Computed values

When an O vacancy with added S near the interface of nitrided SiO2 on the polar faces of 4H-SiC (0.9 Å into the amorphous SiO$_2$ from interface 1, the Si face, (0001), of 4H-SiC against nitrided SiO$_2$) is calculated with HSE (remark: one site in one model; shallow levels aren't counted), the stable charge across the gap of 4H-SiC is 0.00 e.